Simulation summary

ωB97X-D3(BJ) predicts that gaseous Cr(C2H4)(CO)4⁻ (doublet, anion of: tetracarbonyl(ethylene)chromium) has a q_Hirshfeld(Cr) of 0.18 e, a Hirshfeld fragment charge q(C2H4) of -0.27 e, a lowest Hirshfeld charge on any carbonyl ligand of -0.26 e, a maximum Hirshfeld ligand charge q_max(CO) of -0.20 e, a Cr Hirshfeld spin population of 0.38 and an ethylene ligand Hirshfeld spin population of 0.20.